V_O with 2 N substituting for 2 adjacent O, near the amorphous SiO2/amorphous InGaZnO4 interface (1.3 Å from interface 1 on the amorphous InGaZnO4 side) was studied in DFT (r2SCAN) (remark: one site in one model; a metastable level in HSE06; the glass itself may hold the carrier; the defect moves or rebonds away from this site; a nearby site is lower; a lower state of another sort isn't counted; includes a wider rearrangement of the stack; an unsure charge correction; the same calculation in HSE06 missed its lab check), where its +5/+4 CTL referenced to the VBM of amorphous InGaZnO4 equals 0.20 eV.
Within ωB97M-V/SMD//B3LYP-D4, aqueous Ta-O scission with HF2⁻ as the etching species (TaO(OH)2-OTaO(OH)2 cluster for Ta2O5) (extra explicit waters: 4, etchant: 1 M, path: new group binds to the metal first) (remark: this method missed its lab check; includes the metal's uptake of water; the metal may hold too few waters; forms with a further bridge, which can be much lower, were left out) is found to have a Gibbs free energy of the reactant complex relative to the separated reactants at 25 °C of -96.1 kJ/mol, a first transition-state free energy referenced to the reactants at infinite separation (tantalum–fluorine bond formation, 25 °C) of -62.9 kJ/mol, a free-energy difference at 25 °C (first intermediate, with the bond intact and a non-water entering group attached to the metal, minus separated reactants) of -132.8 kJ/mol, a free energy of intermediate 2, with the bond unbroken and a new non-aqua ligand on the metal centre, relative to the isolated reactants at 25 °C of -161.3 kJ/mol, a TS3 Gibbs energy vs. free reactants (2 H transfers, 25 °C) of -113.2 kJ/mol and a free energy of intermediate 3 with respect to the isolated reactants at 25 °C (bond not yet cleaved, metal bearing a new group other than water) of -141.4 kJ/mol.
polar orthorhombic ZrO2 (space group Pca2₁) ((101) orientation, +3% biaxial strain, uniform P reversal, polar ↔ spacer layer exchange) was studied in r2SCAN+rVV10, where its average volume per cation in the transition-state structure equals 34.94 Å³ and its computed energy gap (at the transition state) equals 4.49 eV.
Within r2SCAN on r2SCAN+rVV10 geometries, V-doped 2H-MoS2 (P63/mmc) with 3.12% of Mo sites substituted (5.8×10²⁰ cm⁻³) (layered bulk, neutral dopants in a periodic supercell, undoped r2SCAN+rVV10 lattice parameters, without SOC) (remark: the same calculation in HSE06 missed its lab check) is found to have a m*_opt (holes) of 0.866 m_e and an unscreened plasma frequency of 0.958 eV.
An O atom (bonded to 2 Ga and 1 Zn; 3.28 Å from the defect) at interstitial H (charge -1; as a hydroxyl; nearest metals Zn at 2.5 Å, Ga at 2.6 Å, Ga at 2.6 Å, Zn at 2.7 Å and Zn at 2.9 Å) in a-Ga-Zn-O (cation ratio Ga:Zn = 1:1) was studied in HSE06 on r2SCAN geometries (remark: such values missed their lab check; a learned potential made the glass; metals trap two of the electrons), where its C_Q(¹⁷O) equals 6.97 MHz.
Within rev-vdW-DF2, an ordered monolayer of the carboxylic acid C7H6O2 (R-COOH → RCOO* + H*, R = phenyl, H* on a surface anion) on bare β-Ga2O3(010) (2.91 molecules/nm², 2 per cell) (remark: not checked against measurements; the uncoated surface has a lower, rebuilt form) is found to have an energy change per molecule on reaction of the gas with the uncoated surface (negative if energy is released) of -2.83 eV and an area-normalised energy of reaction between the uncoated substrate and the vapour (negative when exothermic) of -8.2 eV/nm².
The reaction B-N-H* + AlMe3 → B-N-AlMe2* + CH4 (next cycle's ligand exchange; following N-H* + BCl3 → N-BCl2* + HCl and then N-BCl2* + NH3 → N-BCl(NH2)* + HCl and then N-BCl(NH2)* + NH3 → N-B(NH2)2* + HCl; the grafted B is bonded to one NH of the surface) on β-Si3N4(0001) with NH2 at 6.0 × 10¹⁴ cm⁻² and NH at 6.0 × 10¹⁴ cm⁻² (1.50 nm² surface cell) was studied in transition-state theory on RPBE//r2SCAN+rVV10 (remark: r2SCAN+rVV10 missed its lab check on barriers), where its log10 k for the surface reaction of the adsorbed reactant (k in s⁻¹, 400 °C) equals 4.6.
An In atom (bonded to 4 O; to 6 O without the defect; 2.73 Å from the defect) at an O vacancy (charge +2; the missing O was bonded to 4 In; nearest metals In at 2.2 Å, In at 2.4 Å, In at 2.6 Å, In at 2.7 Å and In at 3.5 Å) in amorphous In-Ga oxide (In:Ga = 2:1) was studied in LAK on r2SCAN geometries (remark: such values missed their lab check, which had only other elements; a learned potential made the glass; the sign means little, as η is near 1), where its ¹¹⁵In quadrupole coupling C_Q (eQV_zz/h) equals 405 MHz.
Within RPBE//r2SCAN+rVV10, the reaction SbH3(g) → SbH2* + H* (dissociative adsorption; SbH2 goes to the In atom and H to the P atom) at two bonded surface atoms (bare In and bare P) on clean InP(110) slab (1.47 nm² surface cell) (remark: not checked against measurements) is found to have an adsorption energy prior to reaction (negative values indicate binding) of -0.07 eV and an energy change on forming the product from the separated reactants of -0.61 eV.
Within r2SCAN+rVV10, a shorted capacitor of polar (Pca21) ZrO2 (001) on Ti-ended TiN(111) and under Mo(110) (8 cation planes thick, rock-salt TiN and bcc Mo strained to fit the film, abrupt single-domain model, polarization counted from cubic fluorite, polarized toward the top interface, at the interface that the polarization points away from) (remark: not checked against measurements) is found to have an area-normalised count of contacts from film oxygen to electrode titanium of 22.5 per nm², a d_min(O_film–Ti_electrode) of 2.08 angstrom, an avg. contact length, film O to electrode Ti of 2.15 angstrom, an area-normalised count of contacts from film zirconium to electrode titanium of 25.0 per nm², a d_min(Zr_film–Ti_electrode) of 2.94 angstrom and an avg. contact length, film Zr to electrode Ti of 3.46 angstrom.
Within DFT (PBEsol), diffusion of the pair of substitutional Ru and a vacancy on Ti sites along the (011) twin boundary in C54 TiSi2 (lattice parameters labelled so that a < b < c) (remark: not checked against measurements; a path might leave an antisite behind) is found to have an E_m along [100] of 4.42 eV, a migration barrier along the easiest direction, referenced to bulk of 0.00 eV and a migration barrier in the easiest direction minus the bulk's, plus the segregation energy of -0.28 eV.
The reaction O-SiHMe2* + H2O → O-SiMe2(OH)* + H2 (co-reactant's ligand exchange; following O-H* + SiH2Me2 → O-SiHMe2* + H2; the grafted Si is bonded to one O of the surface) on (101) surface of α-cristobalite SiO2 with 4.9 Q³ silanols per nm² (1.63 nm² surface cell) was studied in transition-state theory on rev-vdW-DF2//r2SCAN+rVV10 (remark: r2SCAN+rVV10 missed its lab check on barriers), where its log10 k for the surface reaction of the adsorbed reactant (k in s⁻¹, 300 °C) equals -1.6 and its log10 k for the surface reaction of the adsorbed reactant (k in s⁻¹, 400 °C) equals 0.0.